Computed values

reaction Rh(C2H4)2Cp(g) + 49/4 O2(g) → Rh(s) + 9 CO2(g) + 13/2 H2O(g) by RPBE//rev-vdW-DF2 (remark: this method missed its lab check, putting depositions too far uphill) => electronic reaction energy -51.02 eV, reaction free energy with each gas at 1 bar (200 °C) -51.86 eV, reaction free energy with each gas at 1 bar (300 °C) -52.11 eV, reaction free energy with each gas at 1 bar (400 °C) -52.36 eV